First-principles data

crystal; symmetry; theory; calculated Eg [eV]
AlGaInSe3; Cm, no. 8; vdW-DF3-opt2; 1.35